DFT results

Crystal; Space group; System; Functional; Theoretical minimum direct energy gap [eV]
SiGe; P3m1; +1.5% shear strain between [1-100] and [0001]; HSE06@PBE; 1.121